Calculated properties

A (101̄2) slab of V₂Ni₄O₉ (P3̄c1) was studied in r2SCAN+U, where its surface energy equals 1.24 J/m².
A (112̄0) slab of Ti₃MnSe₆ (R3̄) was studied in DFT (r2SCAN), where its surface energy equals 0.51 J/m².
Within DFT (r2SCAN), a (102) slab of In₅IrNa (P4/mmm) is found to have a surface energy of 0.64 J/m².
A (101̄0) slab of MoNb₄Ba₇O₂₀ (P3m1) was studied in r2SCAN+rVV10, where its surface energy equals 1.04 J/m².
The (102) surface of Hg2SeS (P-4m2) was studied in r2SCAN+rVV10, where its surface energy equals 0.31 J/m².
Within DFT (r2SCAN), the (001) surface of Pt8In2As (P4/mmm) is found to have a surface energy of 1.20 J/m².
Within DFT (r2SCAN), a (103) slab of Sc₃AsS₂ (Immm) is found to have a surface energy of 0.65 J/m².
A (101̄3) slab of Ba₃BO₃As (P6₃/mmc) was studied in r2SCAN+rVV10 (remark: may be polar), where its surface energy equals 0.84 J/m².
Within r2SCAN+rVV10, a (101̄7) slab of Ga₃S (R3̄m) (remark: perhaps lowered by a distortion) is found to have a surface energy of 0.52 J/m².
Within DFT (r2SCAN), the (110) surface of HfF4 (C2/c) is found to have a surface energy of 0.57 J/m².
Within DFT (r2SCAN), a (001) slab of ZrSc₅N₄ (C2/m) is found to have a surface energy of 1.81 J/m².
A (103) slab of MnMo₅ (P4/mmm) was studied in DFT (r2SCAN), where its surface energy equals 2.79 J/m².